Formula & Space group & System & Method & Remark & Result \\
\hline
amorphous InZnO_x (In/Zn = 2/1) & - & O atom (bonded to 3 In and 1 Zn; 3.37 Å from the defect) at an O vacancy holding one H (charge +1; as H on metal; the missing O was bonded to 2 In and 2 Zn; nearest metals Zn at 1.8 Å, Zn at 2.0 Å, In at 2.1 Å, In at 3.0 Å and In at 3.7 Å) & HSE06 on r2SCAN geometries & such values missed their lab check; a learned potential made the glass; includes a lasting rearrangement of the glass; the sign means little, as η is near 1 & ¹⁷O quadrupolar coupling constant C_Q 2.01 MHz \\
hydrogen ad-atom on a free-standing TiS$_{3}$ sheet one layer thick & - & - & r2SCAN+rVV10 with spin–orbit coupling & a carrier spreads over the cell; the same atoms are lower as another defect; such values missed their lab check & acceptor level (0/−1) above E$_{v}$ 0.68 eV; acceptor level (0/−1) below E$_{c}$ -0.16 eV; position of the 0/-1 defect transition level relative to E$_{vac}$ -4.91 eV \\
Be-Zr co-doped h-BN-like AlN (16.7% Be, 16.7% Zr of cation sites), constrained to be planar & - & zero external stress, random alloy modelled by one Al$_{32}$Be$_{8}$Zr$_{8}$N$_{48}$ SQS & LDA & not checked against measurements & a 3.296 Å; lattice constant c 4.284 Å \\
amorphous GaZnO_x (Ga/Zn = 1/1) & - & O atom (of a hydroxyl; neighbours Zn at 1.99 Å (which has 4 O), Zn at 2.03 Å (4 O), Zn at 2.10 Å (4 O); H at 1.007 Å; 1.01 Å from the defect) at interstitial H (charge -1; as a hydroxyl; nearest metals Zn at 2.4 Å, Zn at 2.4 Å, Zn at 2.5 Å, Zn at 2.6 Å and Ga at 2.7 Å) & HSE06 on r2SCAN geometries & such values missed their lab check; a learned potential made the glass; metals trap two of the electrons; includes a lasting rearrangement of the glass & ¹⁷O quadrupolar coupling constant C_Q -3.27 MHz; EFG asymmetry parameter η 0.24 \\
short-circuited Co/wz-Al$_{0.67}$Sc$_{0.33}$N/Co heterostructure with all layers (0001)-oriented & - & single-domain film 8 cation planes thick, atomically sharp interfaces, less abundant cation ordered in zigzag chains, hexagonal close-packed cobalt strained to match the film & PBEsol on r2SCAN+rVV10 geometries & the same calculation in r2SCAN+rVV10 missed its lab check; an electrode reconstructed; includes any change in the interface's bonding & change in electron Schottky barrier height on polarization reversal (P away from minus toward the electrode) -0.08 eV \\
α-GaN & - & B–Zn defect pair (B$_\text{Ga}$–Zn$_\text{Ga}$), charge 0, spin 1/2, about C1 symmetry, nucleus: Zn with 4 N at 2.01 to 2.14 Å, part of the defect, 3.83 Å from the atom with the most spin & DD-PBE0 on HSE06 geometries & - & zinc-67 nuclear quadrupole coupling constant (NQCC) 12.3 MHz; integrated spin magnetization in the atom's Voronoi volume 0.000 electrons \\
[La(H$_{3}$SiO$_{4}$)$_{2}$(H$_{2}$O)$_{6}$]⁺(aq) & - & square antiprismatic, singlet, ligand bound by 2 O, protonated at O ×6; ligand, in any protonation state: silicate & ωB97M-V/SMD//B3LYP-D4 with no outer waters & - & IAO net charge q(La) 1.67 e; average IAO charge per H$_{3}$SiO$_{4}$ ligand -0.68 e; mean IAO partial charge on the H₂O ligands 0.11 e; intrinsic atomic orbital (IAO) charge of the most positive hydrogen 0.425 e \\
Al(EtCp)I adsorbed on Al-terminated NiAl(100) & - & - & r2SCAN+rVV10//rev-vdW-DF2 & the same calculation in rev-vdW-DF2 missed its lab check; an adsorbate's ring lies on the surface, and has nearly left its metal & formation energy referenced to solid Al and gas-phase CH$_{4}$, HI and H$_{2}$ 4.18 eV \\
an O vacancy near the interface of Si4O5N2 on Si(001) & - & 1.3 Å into the Si from interface 2, total charge +1, reaction: Si-H-Si → Si-Si + H on a nearby anion & HSE06 + transition-state theory with a kT/h prefactor & one path at one site in one model; not checked against measurements & log₁₀ of the forward reaction rate (s⁻¹) including zero-point energy at 125 °C -3.7; log₁₀ of the forward reaction rate (s⁻¹) including zero-point energy at 400 °C 3.3 \\
In-Ga-Zn oxide (amorphous, 1:1:2 metal atomic ratio) & - & O atom (bonded to 2 In and 2 Zn; 3.22 Å from the defect) at an O vacancy (charge +2; the missing O was bonded to 2 In and 2 Zn; nearest metals Zn at 2.3 Å, In at 2.3 Å, In at 2.3 Å, Zn at 2.8 Å and Zn at 3.2 Å) & HSE06 on r2SCAN geometries & such values missed their lab check; a learned potential made the glass & ¹⁷O quadrupolar coupling constant C_Q 1.90 MHz \\
gaseous Si(OMe)3(O2CH) & - & name: (formato)trimethoxysilane & binary-encounter-Bethe (BEB) theory on G0W0 levels//ωB97X-D3(BJ) & this method missed its lab check & peak electron-impact total ionization cross section (TICS) 21.5 Å² \\
CdTe & No. 216 & stretched along [210], otherwise unconstrained & RPBE & the same calculation in r2SCAN missed its lab check & ideal tensile strength (first maximum of the true stress) 4.91 GPa \\
sphalerite-type GaN with Sb occupying 16.7% of the cation sublattice & - & zero external stress, random alloy modelled by one Ga$_{40}$Sb$_{8}$N$_{48}$ SQS & r2SCAN+rVV10 & - & cell volume normalized per cation site 24.32 Å3 \\
amorphous Si$_{3}$N$_{4}$ with one added Cr atom & - & total charge +1, E$_{F}$ halfway between the band edges, sample mean over cells with the metal at each cell's lowest-energy site & r²SCAN & not checked against measurements; a learned potential made the glass; the guest binds to a flaw of the glass in some cells; the glass settled further in some cells & E$_{sol}$ vs. bulk Cr 1.06 eV; formation energy with μ_Cr set to the energy of an isolated Cr atom -2.43 eV \\
a-Ga$_{2}$O$_{3}$ & - & Ga atom (bonded to 4 O at 1.83 to 1.86 Å), quenched structure 7, no defects & HSE06 on r2SCAN geometries & such values missed their lab check; a learned potential made the glass & ⁷¹Ga quadrupole coupling C_Q (eQV_zz/h) 15.4 MHz \\
monoclinic HfO2 & P21/c & Si on Hf's site next to W on Hf's site, charge 0, spin 1, about C1 symmetry, nucleus: O with 1 Si at 1.70 Å, 1 W at 2.36 Å and 2 Hf at 2.42 to 2.77 Å, 2.36 Å from the atom with the most spin & PBEsol on HSE06 geometries & - & ¹⁷O isotropic hyperfine coupling constant -17.2 MHz; ¹⁷O anisotropic HFCC A$_{aniso}$ (A∥ = A$_{iso}$ + 2A_aniso) -1.74 MHz; oxygen-17 quadrupole coupling constant (QCC) -5.24 MHz; integrated spin magnetization in the atom's Voronoi volume 0.050 electrons \\
regular In-O bond near the interface of Al2O3 on In-terminated InP(001) & - & 0.5 Å into the amorphous Al2O3 from interface 1, the upper cation-terminated (001) face of InP against Al2O3, total charge 0, reaction: In-O + H2 → In-H + H-O & HSE06 & one path at one site in one model; the bonds that change differ from those named; may include a change elsewhere in the stack; not checked against measurements & forward energy barrier 0.29 eV \\
hexagonal La2O3 & P-3m1 & Al on La's site next to Ge on La's site, charge 0, spin 1/2, about C1 symmetry, nucleus: O with 1 Ge at 1.80 Å and 3 La at 2.55 to 2.71 Å, 1.8 Å from the atom with the most spin, mean of 2 alike & PBEsol on HSE06 geometries & this charge is never the stable one & ¹⁷O isotropic hyperfine coupling constant -38.6 MHz; ¹⁷O anisotropic HFCC A$_{aniso}$ (A∥ = A$_{iso}$ + 2A_aniso) -15.9 MHz; oxygen-17 quadrupole coupling constant (QCC) -4.85 MHz; integrated spin magnetization in the atom's Voronoi volume 0.101 electrons \\
gas-phase reaction of Ta(N(CH$_{3}$)$_{2}$)5 with N$_{2}$H$_{4}$ to form Ta(N(CH$_{3}$)$_{2}$)4(NH$_{2}$NH) and HN(CH$_{3}$)$_{2}$ & - & - & transition-state theory with Eckart tunneling on r2SCAN-D4//ωB97X-D3(BJ) & the same calculation in ωB97M-V missed its lab check on rates & decadic logarithm of the reaction rate constant in cm³ per molecule per second at 100 °C in the high-pressure limit -17.5; decadic logarithm of the reaction rate constant in cm³ per molecule per second at 200 °C in the high-pressure limit -17.1; decadic logarithm of the reaction rate constant in cm³ per molecule per second at 300 °C in the high-pressure limit -16.8; decadic logarithm of the reaction rate constant in cm³ per molecule per second at 400 °C in the high-pressure limit -16.5 \\
β-Si3N4 & P63/m & Tc on Si's site, charge +2, spin 1/2, about Cs symmetry, nucleus: Tc with 4 N at 1.82 to 1.85 Å, part of the defect and with the most spin & HSE06 & not checked against measurements & C$_{Q}$(⁹⁹Tc) 14.9 MHz; EFG asymmetry parameter η 0.63 \\
amorphous Ga-Zn oxide (Ga:Zn = 5:1) & - & Ga atom (bonded to 5 O at 1.90 to 1.98 Å), defect-free, quenched sample 3 & r²SCAN & such values missed their lab check; a learned potential made the glass & ⁷¹Ga quadrupole coupling C_Q (eQV_zz/h) -13.8 MHz; EFG asymmetry parameter η 0.85 \\
amorphous InZnO_x (In/Zn = 1/2) & - & Zn atom (bonded to 4 O at 1.92 to 2.08 Å) (the higher in coupling of 2 such), quenched structure 3, no defects & HSE06 on r2SCAN geometries & such values missed their lab check; a learned potential made the glass & ⁶⁷Zn quadrupolar coupling constant C_Q 43.8 MHz \\
interfacial In dangling bond backed by two As and one O, with F added, in Al$_{2}$O$_{3}$ on In-terminated InAs(001) & - & 0.5 Å inside InAs from interface 2, where its bottom cation-terminated (001) surface meets Al$_{2}$O$_{3}$ & HSE06 & one site in one model; shallow levels aren't counted; a lower structure may be missing; the passivant also bonds to other atoms; includes a wider rearrangement of the stack & lowest-energy charge state over the entire InAs bandgap 0.00 e \\
(101) surface of α-cristobalite SiO$_{2}$ with 4.9 Q³ silanols/nm² & - & band of the O-H stretch of weakly hydrogen-bonded OH bonded to Si (the lower in wavenumber of 2 such; one mode per cell) at the reacting site before the step Ge-O-H* + HfCl4 → Ge-O-HfCl3* + HCl (earlier: GeCl4 binds at O-H and loses Cl as HCl, then H2O replaces the grafted group's Cl with OH, releasing HCl (three times)), simulation cell of 1.6 nm² & PBEsol & such values missed their lab check in r2SCAN+rVV10 & harmonic frequency 3490 cm⁻¹ \\
bare a-Al$_{2}$O$_{3}$ & - & surface Al atom (bonded to 3 O, and to O of the adsorbate; 0.6 Å below the adsorbate-free surface's top heavy atom) beside reacted EtOH (split into C2H5O (on Al) and H (on O)), surface concentration Γ = 0.90 nm⁻² & r2SCAN ΔSCF on r2SCAN+rVV10 geometries & one small patch, and a learned potential made the glass; other products may be lower & E$_{B}$(Al 2p3/2) − E$_{B}$(substrate Al 2p3/2) -0.05 eV; initial-state contribution to the Al 2p3/2 core-level shift relative to the substrate peak -0.34 eV; final-state term of ΔE$_{B}$(Al 2p3/2) relative to the substrate peak 0.29 eV \\
δ-Ni$_{2}$Si(100), Ni termination, with Cl in a subsurface interstitial site & - & cell axes with b < a < c, 1.9 Cl/nm², most stable site 2.15–4.3 Å below the surface & BEEF-vdW on rescaled rev-vdW-DF2 geometries & the same calculation in rev-vdW-DF2 missed its lab check on pure metals; a whole plane shifted sideways, so it may depend on the slab's size; metastable, as a structure with a displaced host atom lies over 1 eV lower & energy with respect to surface-adsorbed Cl 7.52 eV \\
the reaction ZrCp2Cl* → ZrCp2* + Cl* on Si-terminated ZrSi2(021) (axes c < a < b) & - & - & r2SCAN+rVV10//rev-vdW-DF2 & this method puts whole depositions too far uphill & reaction energy for separately adsorbed reactants and products -0.53 eV \\
Si$_{3}$N$_{4}$ on polar Al$_{0.25}$Ga$_{0.75}$N surfaces & - & N atom (bonded to 1 Al at 1.89 Å and 3 Ga at 1.93 to 1.98 Å; 3.9 Å from the defect's centre; 1.4 Å into the Al0.25Ga0.75N from the interface at the metal face (0001) of Al0.25Ga0.75N) at interstitial H (charge -1; 2.6 Å into the Al0.25Ga0.75N from the interface at the metal face (0001) of Al0.25Ga0.75N) in a stack & HSE06 ΔSCF & atoms' shifts narrowly missed their lab check; one small model of the interface & N 1s chemical shift relative to the same atom in the absence of the defect -0.34 eV \\
silicon-rich hydrogenated amorphous silicon nitride (SiN:H) with 13% H (modelled as Si52N56H16) & - & reaction Si-H + NH3 → Si-NH2 + H2 of one molecule with one Si-H bond, at one 1.48 Å bond picked for a low transition state, with the attacked Si bonded to 1 H and 3 N, and the leaving H to 1 Si, at the transition state & r2SCAN+rVV10 & the glass is a bond-switching model; other bonds change too; a higher saddle may lie on the way & d(Si–H) between the attacked and leaving atoms 2.96 Å; separation between the Si under attack and the incoming molecule's N 1.79 Å; N–H distance (N from the molecule, H the transferred atom) 1.27 Å; H–H distance between the leaving and transferred atoms 0.95 Å \\
bare WC(0001), ending in W & - & ordered monolayer of the carboxylic acid C5H10O2 (R-COOH → RCOO* + ½ H2, R = butyl), areal density 4.55 nm⁻², 1-molecule supercell & BEEF-vdW on rev-vdW-DF2 geometries & not checked against measurements; a carboxylate has bent over, and binds through its carbon too & monolayer formation energy per molecule from the uncoated substrate and the vapor (negative values favorable) -1.57 eV \\
CH occupying one Se site in an unsupported 1T-phase ZrSe$_{2}$ monolayer & - & - & r2SCAN+rVV10 & - & q at E$_{F}$ = E$_{VBM}$ + E$_{g}$/2 -1 e \\
reaction Ru(cymene)* + O* → Ru(cyclo[C(C(CH3)2)CHCHC(CH3)CHCH])* + OH* on Ru(0001) & - & cymene: p-cymene & harmonic transition-state theory on optB88-vdW//rev-vdW-DF2 & the same calculation in rev-vdW-DF2 missed its lab check on barriers; an adsorbate's ring lies on the surface, and has nearly left its metal; the barrier may be too low, as DFT didn't follow the whole path & 300 °C reverse rate constant per site at unit coverages, log10(k/s⁻¹) 5.3 \\